## ZnInGaO4 (R3m), As on In's site, ordered model, neutral, 1e20 defects/cm³
PBEsol (partly with r²SCAN force constants) + T-matrix and Boltzmann transport results
remark: the same calculation in r2SCAN missed its lab check; the real, disordered material conducts heat much less well
average phonon-defect scattering rate at 3 THz due to the mass difference only: 9.9 ns⁻¹